MnFe₂Ni₉ (P2/m); PBE; lattice parameter a: 5.024 Å; length of lattice vector b: 3.554 Å; unit-cell edge length c: 7.940 Å
Al₂B₄P₅N (C222); MACE-MPA-0 (machine-learned potential); Voigt–Reuss–Hill shear modulus: 60.03 GPa; VRH-averaged elastic modulus E: 154.2 GPa; highest Γ-point phonon frequency of the simulation cell: 552.2 1/cm; mixing enthalpy with respect to I4̄m2 AlB₂N₃ and I4̄m2 AlB₂P₃: 202.2 meV per atom; Voigt-Reuss-Hill Poisson ratio ν_VRH: 0.285; empirically predicted hardness HV: 9.064 GPa
arsenious oxide (Fdd2); MACE-MPA-0 (machine-learned potential) (remark: doubtful: it includes the strain energy of another functional's geometry); ΔHf: -1.34 eV atom⁻¹ [lab value: As2O3 (phase not stated): formation enthalpy = -155 kcal/mol (298 K)]
hafnium titanate (Pmc2₁), point defect Ta_{Hf}, site fraction 1/4; PBEsol (remark: doubtful: the moment doesn't fit the electron count, so bands are partly filled on this k-mesh); calculated maximum gap around the Fermi energy: 2.933 eV; calculated gap between the highest occupied and lowest unoccupied levels: 0.000 eV [lab value: HfTiO4 (orthorhombic, Pbcn): optical gap = 3.42 eV (film, annealed, indirect allowed transition, XPS Hf:Ti 0.38:0.62, optical absorption)]
BiSbI₆ (P312), 2D sheet, 1L; PBE+D3(BJ); nearest-neighbor distance averaged over all atoms: 3.044 Å; z_max − z_min of the atomic positions: 3.610 Å; lattice parameter a: 7.474 Å
V₆HgGe (Pm3̄), neutral point defect Hg_{Ge}, cell size N_atoms = 32; PBEsol; mean outward displacement of first-shell atoms from the defect site: 0.121 Å; largest atomic shift in the host crystal: 0.127 Å
TaNb₃C₄ (R3̄m); vdW-DF-cx; density of electronic states g(E) within roughly 0.2 eV on either side of the Fermi level: 0.355 states/eV per atom
SiGe (Imm2), point defect Sb_{Ge} (next to 3 Ge and 1 Si), biaxially strained by -1% in the (001) plane ({10-10} in parent hexagonal indices), 1 out of 16 replaced; PBE; lattice parameter a: 3.913 Å; length of lattice vector b: 12.92 Å; unit-cell edge length c: 6.977 Å; ⟨dNN⟩ (dopant site, 4-fold coordination): 2.612 Å; change in average atomic volume: 1.407 %
lithium vanadium oxyfluoride (C2/m); r²SCAN; ΔHf: -2.67 eV atom⁻¹
KNaSe (110) (F4̄3m), thickness t = 5.2 Å; r²SCAN; electron affinity: 1.32 eV
PbZnS₂ (112̄0) (R3m), thickness t = 3.9 Å; r²SCAN; valence band maximum below the vacuum level: 5.42 eV
Mg₃F₂Br₄ (100) (I4/mmm), thickness t = 3.9 Å; WC; electron affinity: 3.85 eV
Ga₃PSb₂ (P3m1), point defect Se_{P} (site 1 of 2), site fraction 1/6; r²SCAN (remark: doubtful: it includes the strain energy of another functional's geometry); substitutional energy: -0.10 eV
niobium(IV) selenide (P6₃/mmc), 2D sheet, 2-layer; rev-vdW-DF2; density of electronic states g(E) within roughly 0.2 eV on either side of the Fermi level: 0.898 states/eV per atom
SnGe₄Si (112̄0) (P3m1), H-terminated 6.1 Å slab; r²SCAN (remark: doubtful: it includes the strain energy of another functional's geometry); excess energy per unit surface area vs. the bulk and free H₂ molecules: 0.274 J/m²
NaLaTi2O6 (I-42m), Ca substituting for Na, 1 in 4; PBEsol; substitutional energy: -2.46 eV